At the ωB97M-V/SMD//B3LYP-D4 level, Ge-Ge bond cleavage in Ge(GeH3)2F-GeH3 (a cluster model of germanium) by OH⁻ in aqueous solution (associative pathway, 3 additional explicit waters, etchant concentration 1 mol/L) (remark: this method missed its lab check; no saddle was found, so a constrained structure stands in for it) shows an electronic energy of the first transition state (Ge-O bond formation) relative to the separated reactants of -31.0 kJ/mol and a ΔE‡_elec (separated reactants → TS2, Ge–Ge bond rupture) of 6.6 kJ/mol.

According to ωB97M-V/SMD//B3LYP-D4, the wet-etch step in which H3PO4 in water breaks the Si-O bond of the SiO2 cluster model SiF3-OSi(OH)3 (microsolvated with 1 extra H2O, 1 mol·L⁻¹ etchant, associative (via adduct)) (remark: this method missed its lab check; no saddle was found, so a constrained structure stands in for it) has an electronic energy of the first transition state (Si-O bond formation) relative to the separated reactants of -43.8 kJ/mol.